Simulation summary

1. tetragonal ordered Sr0.75Ca0.25Br2 (I4/mmm), +3% uniaxial strain along [001]: PET-MAD-S 1.6 (machine-learned potential) (remark: without LO-TO splitting) highest zone-center phonon frequency 164 cm-1
2. monoclinic Cl4RbSTa (C2), +1% biaxial strain in the (010) plane: DFT-PBEsol (remark: without LO-TO splitting) highest zone-center phonon frequency 462 cm-1
3. trigonal ordered GaTe0.5S0.5 (P-3m1), +2.25% shear strain between [1-100] and [0001]: rVV10 (remark: without LO-TO splitting) highest zone-center phonon frequency 286 cm-1
4. tetragonal LaNRu2Si2 (I4/mmm), +3% uniaxial strain along [110], other dimensions held: DFT-HSE06 (remark: without LO-TO splitting) highest zone-center phonon frequency 949 cm-1
5. trigonal LaSi2SrZn2 (P-3m1): DFT-PBEsol (remark: without LO-TO splitting) highest zone-center phonon frequency 319 cm-1
6. β′-molybdic oxide, +1% biaxial strain in the (001) plane: DFT-PBEsol (remark: without LO-TO splitting) highest zone-center phonon frequency 1019 cm-1; vs experiment: unstrained MoO3 (α, orthorhombic, Pnma): highest zone-centre phonon = 995 cm⁻¹ (powder, Raman-active modes only, Raman scattering)
7. tetragonal Ni4Ta (I4/m): DFT-r2SCAN (remark: without LO-TO splitting) highest zone-center phonon frequency 250 cm-1
8. Cd2Zn3S2Te3 (R3m), at 1 GPa: DFT-HSE06 (remark: without LO-TO splitting) highest zone-center phonon frequency 319 cm-1